Interstitial N at the threading edge (a-type) dislocation in GaN (P63mc) (Burgers vector 1/3⟨11-20⟩, line along [0001], glide plane (1-100), core structure: 8 ring, one defect per 10.4 Å of line) was studied in DFT (r2SCAN) (remark: not checked against measurements), where its Fermi level above the bulk VBM at which the defect at the core changes between charge states +1 and 0 equals 1.14 eV and its Fermi level above the bulk VBM at which the defect at the core changes between charge states 0 and -1 equals 1.30 eV.
Within r2SCAN+rVV10, a free-standing (001) film of 6 cation layers cut from brookite (Pbca) TiO2 (indexed on a 9.2 × 5.4 × 5.1 Å cell, with 1 × (O replaced by 2 Cl) on each face per 50 Å² cell) (remark: the same calculation in HSE06 missed its lab check; the k-mesh can miss a band edge) is found to have an average bulk-referenced IP of the two surfaces of 8.52 eV.
the gas-phase insertion Ti(N(CH3)2)2Cl2 + SiCl2 → Ti(N(CH3)2)2(SiCl3)Cl was studied in transition-state theory with Eckart tunneling on ωB97M-V//ωB97X-D3(BJ) (remark: this method missed its lab check on rates; overstated, as the saddle lies below the reactants; may be far slower at low pressure), where its log₁₀ reaction probability per collision (100 °C, high-pressure limit) equals -2.0, its log₁₀ reaction probability per collision (200 °C, high-pressure limit) equals -2.9, its log₁₀ reaction probability per collision (300 °C, high-pressure limit) equals -3.5 and its log₁₀ reaction probability per collision (400 °C, high-pressure limit) equals -4.0.
Within HSE06 on r2SCAN+rVV10 geometries, the MoSi2N4/MoSi2N4 bilayer at 0° twist in AbBcBbA BcCaCcB registry (out-of-plane pressure of 2 GPa, stacking labeled bottom to top, anions in uppercase) (remark: not checked against measurements) is found to have a difference in mean electrostatic potential at the atomic sites (upper layer minus lower) of 178.6 mV.
Within harmonic transition-state theory on r2SCAN+rVV10//rev-vdW-DF2, H2O* dissociation to OH* and H* on the PhEt-covered Mo(321) surface (1.2 PhEt/nm²) (1.67 nm² cell, PhEt: ethylbenzene) (remark: the same calculation in rev-vdW-DF2 missed its lab check on clean surfaces' barriers; any barrier to entering the layer is left out) is found to have a common logarithm of the reaction probability per surface collision from the gas phase at 300 °C, layer blocking not included of 0.0.
Within binary-encounter-Bethe (BEB) theory on G0W0 levels//ωB97X-D3(BJ), gaseous SiHMe (name: hydrido(methyl)silicon) (remark: not checked against measurements) is found to have a total electron-impact ionization cross section Q_ion(10 eV) of 0.314 Å², a total electron-impact ionization cross section Q_ion(12 eV) of 0.890 Å², a total electron-impact ionization cross section Q_ion(15 eV) of 1.93 Å², a total electron-impact ionization cross section Q_ion(20 eV) of 3.86 Å², a total electron-impact ionization cross section Q_ion(30 eV) of 6.23 Å² and a total electron-impact ionization cross section Q_ion(50 eV) of 7.66 Å².
Within rev-vdW-DF2, CH2C(O)CHCO(ads) → CHC(O)CHCO(ads) + H(ads) on the Rh(100) surface (remark: not checked against measurements) is found to have an energy of reaction with all species adsorbed separately of 0.38 eV.
Within optB88-vdW//rev-vdW-DF2, the reaction SiClI* → SiCl* + I* on Sc/Si-terminated ScSi(010) (axes c < a < b) (remark: the same calculation in rev-vdW-DF2 missed its lab check) is found to have an intrinsic activation energy of the surface step, from the adsorbed reactant of 0.20 eV.
A Zn atom (bonded to 4 O; 3.59 Å from the defect) at an O vacancy holding one H (charge -1; as H on metal; the missing O was bonded to 2 Ga and 1 Zn; nearest metals Zn at 1.7 Å, Ga at 1.7 Å, Ga at 2.1 Å, Zn at 3.4 Å and Ga at 3.5 Å) in amorphous GaZnO_x (Ga/Zn = 1/1) was studied in LAK on r2SCAN geometries (remark: such values missed their lab check; a learned potential made the glass; metals trap two of the electrons), where its nuclear quadrupole coupling constant C_Q of ⁶⁷Zn equals 34.2 MHz.
Within DFT (r2SCAN), V migration by the vacancy mechanism in MoC (P-6m2) (on Mo's site, paired with a vacancy of Mo) (remark: not checked against measurements; activation energies built on it missed their lab check) is found to have an E_m in the (001) plane of 2.85 eV, an upper bound on the 3D migration barrier of 3.33 eV and an E_saddle,max (solute hops) − E_min (solute–vacancy pair) of 2.26 eV.
The S(O)–V(O) pair in polar orthorhombic hafnium oxide (Pca2_1) (lowest-energy state along the hop path) was studied in hybrid DFT (HSE06) (remark: a rival form or path lies close; not checked against measurements), where its lowest principal value of the force dipole tensor at defect charge q = 0 (positive when it dilates the crystal) equals -1.6 eV, its median of the three elastic dipole tensor eigenvalues for the defect with charge 0 (positive when the crystal tends to expand) equals 9.0 eV and its maximum eigenvalue of the elastic dipole tensor P_ij for q = 0 (positive = expansive) equals 21.7 eV.
COOH on Cp-precovered Ir(111) (1.9 Cp/nm²) (A = 1.61 nm²) was studied in r2SCAN+rVV10//rev-vdW-DF2 (remark: the same calculation in rev-vdW-DF2 missed its lab check on clean surfaces; the layer has a lower arrangement that the search missed; the clean surface's cell may differ in width), where its shift in adsorption energy vs. the clean surface (positive if weaker) equals 0.01 eV.
Within optB88-vdW//rev-vdW-DF2, the reaction Co(iPr-dad)2(g) + 2 SiH4(g) → CoSi2(s) + 4 CH3CCH(g) + 4 HCN(g) + 10 H2(g) (iPr-dad: 1,4-diisopropyl-1,4-diazabutadiene) (remark: this method missed its lab check, putting depositions too far uphill) is found to have a ZPE-uncorrected reaction energy (electronic energies only) of 14.37 eV, a thermodynamic driving force as ΔG of reaction at 200 °C, each gas at 1 bar of 1.81 eV, a thermodynamic driving force as ΔG of reaction at 300 °C, each gas at 1 bar of -0.36 eV and a thermodynamic driving force as ΔG of reaction at 400 °C, each gas at 1 bar of -2.56 eV.
Within DFT (r2SCAN), an O atom (bonded to 2 In and 1 Zn; 3.42 Å from the defect) at interstitial H (charge -1; as a hydroxyl; nearest metals Zn at 2.6 Å, In at 2.9 Å, In at 2.9 Å, Ga at 3.0 Å and In at 3.1 Å) in amorphous In-Ga-Zn-O (In:Ga:Zn = 3:1:1) (remark: not checked against measurements; a learned potential made the glass; it may ionize in a larger cell; metals trap two of the electrons, and in HSE06 such forms are almost never as stable as charge +1; without the cell's charged background, about 0.2 eV higher per unit of positive charge; with the core hole its sign may differ) is found to have an initial-state O 1s core-level binding energy shift relative to the O average in the defect-free film of 0.12 eV and an O 1s BE shift (initial state only, same atom, defective minus pristine) of 0.20 eV.
Within hybrid DFT (HSE06), Au on Si's site next to B on Si's site in diamond cubic Si (Fd-3m) (net spin 1 μB at charge +1 and 2 μB at charge 0) (remark: the spin is unsure) is found to have a (0/1+) CTL above the VBM of 0.26 eV and a (0/1+) CTL below the CBM of 0.88 eV.
Within DFT (PBEsol), the band of the rock of CH3 bonded to N (the 2nd highest in wavenumber of 3 such; one mode per cell) at the reacting site before the step O-H* + (O)2Hf(C5H5)(NMe2)* → (O)3Hf(C5H5)* + HNMe2 (earlier: HfCp(NMe2)3 binds at O-H and loses NMe2 as HNMe2, then the grafted group loses NMe2 as HNMe2 to another O-H) on amorphous SiO2 slab bearing 4.1 OH per square nanometer of surface (simulation cell of 1.5 nm²) (remark: not checked against measurements; one small patch, and a learned potential made the glass; rough, from few k-points) is found to have an in-plane IR intensity per cell (x + y) of 0.2 km/mol.
solid Fe(C11H19Si)2 (C11H19Si has SMILES CC1(C)C=C[C-]([Si](C)(C)C)C=C1) (crystal of discrete molecules packed in P21/c, 8 f.u. in the primitive cell) was studied in r2SCAN+rVV10//rev-vdW-DF2 (remark: the same calculation in rev-vdW-DF2 missed its lab check on differences between like compounds), where its static sublimation energy without vibrational contributions equals 127.8 kJ mol⁻¹ and its molar enthalpy of sublimation at T = 298 K, taken as the electronic sublimation energy minus 2RT equals 122.9 kJ mol⁻¹.
Within optB88-vdW//rev-vdW-DF2, the reaction Ru(acac)3* → Ru(acac)2* + acac* on Ru(0001) precovered with 5.7 NH per nm² (1.59 nm² cell, acac: acetylacetonate) (remark: the same calculation in rev-vdW-DF2 missed its lab check on clean surfaces' barriers; the barrier may be far too high, as the path may not begin at the reactant's lowest pose; DFT didn't follow the whole path) is found to have an intrinsic activation energy of the surface step, from the adsorbed reactant of 0.73 eV.
The Sr(Hf)–Y(Hf) pair in ordered Hf0.5Zr0.5O2 (Pc) (polar orthorhombic phase, Hf and Zr in alternate (001) planes, charge 0, spin 1/2, about C1 symmetry, nucleus: O with 2 Zr at 2.07 to 2.08 Å, 1 Y at 2.25 Å and 1 Sr at 2.86 Å, 2.63 Å from the atom with the most spin) was studied in r2SCAN on HSE06 geometries (remark: a lower, rearranged state exists; in a test radical the isotropic part was over 25% off the all-electron value), where its Fermi contact hyperfine coupling a_iso of ¹⁷O equals -14.5 MHz and its anisotropic ¹⁷O hyperfine coupling constant b (A∥ = a + 2b) equals -10.9 MHz.
Within r2SCAN on HSE06 geometries, the B(Mg)–F(O) pair in periclase (magnesium oxide) (charge +1, spin 1/2, about Cs symmetry, nucleus: O with 6 Mg at 2.10 to 2.12 Å, 3.0 Å from the atom with the most spin) (remark: in a test radical the isotropic part was over 25% off the all-electron value) is found to have a Fermi contact hyperfine coupling a_iso of ¹⁷O of -8.29 MHz and an anisotropic ¹⁷O hyperfine coupling constant b (A∥ = a + 2b) of -0.38 MHz.
Within hybrid DFT (HSE06), Sc on Al's site next to Zr on Al's site in wurtzite AlN (P63mc) (charge 0, spin 1/2, about C1 symmetry, nucleus: Al with 4 N at 1.88 to 1.89 Å, 3.2 Å from the atom with the most spin) (remark: the isotropic part lacks core polarization) is found to have an isotropic component of the aluminum-27 hyperfine interaction of 16.2 MHz and an axial part b of the aluminum-27 hyperfine interaction (A∥ = A_iso + 2b) of 0.76 MHz.
An In atom (bonded to 6 O; 3.89 Å from the defect) at interstitial H (charge +1; as a hydroxyl; nearest metals Ga at 2.4 Å, In at 2.5 Å, In at 2.8 Å, In at 2.9 Å and In at 3.0 Å) in amorphous In-Ga-Zn oxide (In:Ga:Zn = 3:2:1) was studied in LAK on r2SCAN geometries (remark: such values missed their lab check, which had only other elements; a learned potential made the glass), where its ¹¹⁵In nuclear quadrupole coupling constant (C_Q) equals -165 MHz.
Within HSE06 on r2SCAN geometries, a Ga atom (bonded to 4 O at 1.83 to 1.91 Å) (the higher in coupling of 2 such) in amorphous Ga2O3 (a-Ga2O3) (pristine structure from quench run 6) (remark: such values missed their lab check; a learned potential made the glass) is found to have a ⁷¹Ga quadrupole coupling constant (C_Q) of 28.4 MHz.
An O atom (neighbours In at 2.03 Å (which has 5 O), In at 2.11 Å (5 O), In at 2.19 Å (4 O); 2.59 Å from the defect) at an O vacancy (charge +2; the missing O was bonded to 3 In; nearest metals In at 2.3 Å, In at 2.5 Å, In at 2.8 Å, In at 3.0 Å and In at 3.1 Å) in amorphous In-Ga-Zn-O (In:Ga:Zn = 4:1:1) (1 eV broadening applied, energy calibrant: measured ZnO peak) was studied in r2SCAN with half a core hole (remark: not checked against measurements; a learned potential made the glass), where its peak absorption cross section at the oxygen K edge (1st peak out of 4) equals 0.92 Mb, its cross section at the 2nd of 4 maxima in the O K-edge NEXAFS equals 0.77 Mb, its σ_peak (O K-edge XAS, peak 3 of 4) equals 0.96 Mb and its maximum cross-section of the 4th of 4 peaks in the O K-edge absorption spectrum equals 0.50 Mb.